{"formula": "Ga2Se5", "sg": "C2/m", "case": "(001) surface, ending in half a plane of Se over Se and GaSe, from the bulk band edges", "xc": "HSE", "ionization potential [eV]": 5.94}
{"formula": "SrCa5O6", "sg": "C2/m", "case": "(10-1) slab, SrCa5O6 termination above SrCa5O6, from the bulk band edges", "xc": "r²SCAN", "ionization potential [eV]": 4.26}
{"formula": "SnGeS3", "sg": "P2_1/c", "case": "(100) slab, S termination above Ge, from the bulk band edges", "xc": "r²SCAN+rVV10", "ionization potential [eV]": 5.64}
{"formula": "Ca3MgO4", "sg": "Pmmm", "case": "(001) slab, a half-occupied layer of CaO termination above Ca, from the bulk band edges", "xc": "r²SCAN", "ionization potential [eV]": 4.32}